Calculations on NiMnP (#189) (+2.4% (10-10) biaxial strain) with GGA-PBEsol yield a magnetic moment per atom of 0.76 Bohr magnetons per atom.